compound & space group & system & functional & result \\
\hline
LiYS2(101) & I4_1/amd & 9.7 Å thick & HSE & nearest-neighbor distance averaged over all atoms 2.557 angstrom; z_max − z_min of the slab's atomic positions 8.431 angstrom; shortest interatomic distance 2.437 angstrom \\
MoCr & - & thin film exposing the (010) face, film thickness ~11 Å, {110}-oriented with respect to the parent cubic axes, V in place of the outermost Cr & GGA-PBEsol & nearest-neighbor distance averaged over all atoms 2.547 angstrom; separation of the outermost nuclei along the surface normal 8.595 angstrom; distance from a substituted site to the nearest host atom in the film 2.509 angstrom \\
La2Se3(0001) & R-3c & 9.8 Å thick & HSE & nearest-neighbor distance averaged over all atoms 2.945 angstrom; z_max − z_min of the slab's atomic positions 6.729 angstrom; shortest interatomic distance 2.868 angstrom \\
Sc2Se3 & P-3m1 & 2D sheet, 2-layer & HSE06+D3 & nearest-neighbor distance averaged over all atoms 2.647 angstrom; separation of the outermost nuclei along the surface normal 15.91 angstrom; average spacing between adjacent layers 9.683 angstrom \\
LaTiAlGe2(100) & I-4m2 & 6.1 Å thick & r²SCAN & nearest-neighbor distance averaged over all atoms 2.690 angstrom; z_max − z_min of the slab's atomic positions 4.469 angstrom; shortest interatomic distance 2.529 angstrom \\
UPTe(100) & I4/mmm & 4.0 Å thick & GGA-PBEsol & nearest-neighbor distance averaged over all atoms 2.687 angstrom; z_max − z_min of the slab's atomic positions 3.904 angstrom; shortest interatomic distance 2.417 angstrom \\
ZnWO4(010) & P2_1/c & 7.0 Å thick & HSE & nearest-neighbor distance averaged over all atoms 1.837 angstrom; z_max − z_min of the slab's atomic positions 7.049 angstrom; shortest interatomic distance 1.751 angstrom \\
ZrTaC2(100) & P4/nmm & 8.0 Å thick & r²SCAN & nearest-neighbor distance averaged over all atoms 2.171 angstrom; z_max − z_min of the slab's atomic positions 6.536 angstrom; shortest interatomic distance 2.077 angstrom \\